Simulation summary

formula	symmetry	system	theory	isotropic ¹⁴N hyperfine coupling a [MHz]	axial ¹⁴N hyperfine coupling b (A∥ = a + 2b) [MHz]	quadrupole coupling eQVzz/h of ¹⁴N [MHz]	net spin on the atom (in its Voronoi cell) [electrons]
wurtzite aluminum nitride	P6$_3$mc	Be-Y pair (Be$_\text{Al}$–Y$_\text{Al}$), charge 0, spin 1/2, about C1 symmetry, nucleus: N with 4 Al at 1.85 to 1.90 Å, 2.83 Å from the atom with the most spin	DD-PBE0 on HSE06 geometries	0.89	1.57	-0.25	0.025